Simulation summary

At the PBEsol on HSE06 geometries level, a defect pair of a Ba atom occupying a Hf lattice site and a Cu interstitial in monoclinic HfO₂ [P2₁/c, #14] (charge 0, spin 1/2, about C1 symmetry, nucleus: Cu with 4 O at 1.90 to 1.93 Å and 2 Hf at 2.55 to 2.56 Å, part of the defect and with the most spin) shows a N↑ − N↓ in the atom's Voronoi cell of 0.500 electrons.
According to HSE06, a Sc atom occupying a Si lattice site in Si₂N₂O [Cmc2₁, #36] (charge 0, spin 1/2, about C1 symmetry, nucleus: Sc with 1 O at 1.87 Å and 4 N at 1.98 to 2.86 Å, part of the defect, 2.19 Å from the atom with the most spin) has a N↑ − N↓ in the atom's Voronoi cell of -0.008 electrons, a local s-channel spin population (PAW-sphere projection) of -0.002 electrons, a net p-electron spin within the atom's projector augmented-wave sphere of -0.002 electrons and a d-orbital spin population in the atom's PAW sphere of -0.009 electrons.
At the r²SCAN on HSE06 geometries level, a defect pair of a Ga atom occupying a Si lattice site and a Mg atom occupying a Si lattice site in alpha-quartz SiO₂ [P3₂21, #154] (charge 0, spin 1/2, about C1 symmetry, nucleus: Si with 4 O at 1.56 to 1.64 Å, 3.96 Å from the atom with the most spin) shows a N↑ − N↓ in the atom's Voronoi cell of 0.000 electrons.
At the PBEsol on HSE06 geometries level, a defect pair of a S atom occupying a P lattice site and a S atom occupying a P lattice site in zinc-blende GaP (charge +1, spin 1/2, about C2v symmetry, nucleus: P with 4 Ga at 2.35 to 2.36 Å, 9.75 Å from the atom with the most spin, mean of 2 alike) (remark: this charge is never the stable one) shows a N↑ − N↓ in the atom's Voronoi cell of 0.008 electrons.
According to PBEsol on HSE06 geometries, a defect pair of Ga at a substitutional site and a Cr interstitial in Si-I (charge 0, spin 5/2, about C3v symmetry, nucleus: Si with 3 Si at 2.34 to 2.39 Å, 1 Ga at 2.47 Å and 1 Cr at 2.74 Å, 2.74 Å from the atom with the most spin, mean of 3 alike) has a N↑ − N↓ in the atom's Voronoi cell of 0.077 electrons.
At the DD-PBE0 on HSE06 geometries level, a defect pair of an O atom occupying a N lattice site and a Si atom occupying a B lattice site in hexagonal BN (at the measured lattice, charge -1, spin 1/2, about C1 symmetry, nucleus: Si with 2 N at 1.76 to 1.78 Å, part of the defect and with the most spin) (remark: this charge is never the stable one) shows a N↑ − N↓ in the atom's Voronoi cell of 0.488 electrons.
According to r²SCAN on HSE06 geometries, a W atom occupying a Hf lattice site in ordered Hf₀.₅Zr₀.₅O₂ [Pc, #7] (polar orthorhombic phase, Hf and Zr in alternate (001) planes, charge -2, spin 1, about C1 symmetry, nucleus: O with 2 Zr at 1.99 to 2.10 Å and 1 W at 2.07 Å, 2.07 Å from the atom with the most spin) (remark: this charge is never the stable one) has a N↑ − N↓ in the atom's Voronoi cell of 0.087 electrons.
According to PBEsol on HSE06 geometries, a defect pair of a C atom occupying a N lattice site and a Zr atom occupying an Al lattice site in wurtzite AlN (charge -1, spin 1/2, about Cs symmetry, nucleus: C with 3 Al at 1.89 to 1.91 Å and 1 Zr at 2.14 Å, part of the defect, 2.14 Å from the atom with the most spin) has a N↑ − N↓ in the atom's Voronoi cell of 0.025 electrons.
According to HSE06, a defect pair of a Cd atom occupying a Ga lattice site and a Zn atom occupying a Ga lattice site in hexagonal GaN (charge 0, spin 1, about C1 symmetry, nucleus: Cd with 4 N at 2.12 to 2.23 Å, part of the defect, 2.17 Å from the atom with the most spin) has a N↑ − N↓ in the atom's Voronoi cell of 0.072 electrons, a local s-channel spin population (PAW-sphere projection) of -0.029 electrons, a net p-electron spin within the atom's projector augmented-wave sphere of 0.047 electrons, a d-orbital spin population in the atom's PAW sphere of 0.072 electrons and a f component of the site's PAW-sphere spin magnetisation of 0.006 electrons.
At the r²SCAN on HSE06 geometries level, Ru at a substitutional site in diamond (C) (charge +1, spin 1/2, about D2d symmetry, nucleus: C with 3 C at 1.51 to 1.52 Å and 1 Ru at 1.82 Å, 1.82 Å from the atom with the most spin, mean of 4 alike) (remark: not a gapped ground state in this method) shows a N↑ − N↓ in the atom's Voronoi cell of 0.004 electrons.
According to DD-PBE0 on HSE06 geometries, a defect pair of a vanadium atom occupying a Si lattice site and a C vacancy in 4H-SiC (4H polytype, charge +1, spin 1, on the hexagonal site of C and the hexagonal site of Si, about C3v symmetry, nucleus: Si with 4 C at 1.88 to 1.89 Å, 3.28 Å from the atom with the most spin, mean of 3 alike) has a N↑ − N↓ in the atom's Voronoi cell of 0.005 electrons.
According to r²SCAN on HSE06 geometries, a defect pair of a F atom occupying an O lattice site and a Si atom occupying a La lattice site in hexagonal La₂O₃ (charge +1, spin 1/2, on the O site with 6 La at a mean 2.73 Å, about C1 symmetry, nucleus: La with 7 O at 2.40 to 2.86 Å, 3.8 Å from the atom with the most spin) (remark: this charge is never the stable one; the cell is far too small for this state) has a N↑ − N↓ in the atom's Voronoi cell of 0.127 electrons.
At the PBEsol on HSE06 geometries level, Y at a substitutional site in diamond-cubic Ge [Fd-3m, #227] (at the measured lattice, charge 0, spin 1/2, about C3v symmetry, nucleus: Ge with 3 Ge at 2.51 to 2.52 Å and 1 Y at 3.58 Å, with the most spin) (remark: this charge is never the stable one; probably depends on the cell's size; sensitive to the k-mesh) shows a N↑ − N↓ in the atom's Voronoi cell of 0.119 electrons.
At the PBEsol on HSE06 geometries level, a Ca atom occupying a Sn lattice site in rutile SnO₂ (charge +1, spin 3/2, about Cs symmetry, nucleus: Sn with 6 O at 1.98 to 2.13 Å, 2.13 Å from the atom with the most spin) (remark: the ground state is unsure; not a gapped ground state in this method) shows a N↑ − N↓ in the atom's Voronoi cell of -0.006 electrons.
At the HSE06 level, a Co interstitial in zinc-blende Si₀.₅Ge₀.₅ [F-43m, #216] (an ordered alloy, charge 0, spin 3/2, about Td symmetry, nucleus: Si with 4 Ge at 2.40 Å, 7.21 Å from the atom with the most spin, mean of 4 alike) shows a N↑ − N↓ in the atom's Voronoi cell of 0.003 electrons and a local s-channel spin population (PAW-sphere projection) of 0.001 electrons.
At the DD-PBE0 on HSE06 geometries level, a defect pair of a P atom occupying a Si lattice site and a P atom occupying a Si lattice site in hafnon (HfSiO₄) (charge +1, spin 1/2, about C1 symmetry, nucleus: P with 4 O at 1.60 to 1.68 Å, part of the defect and with the most spin) (remark: this charge is never the stable one) shows a N↑ − N↓ in the atom's Voronoi cell of 0.481 electrons.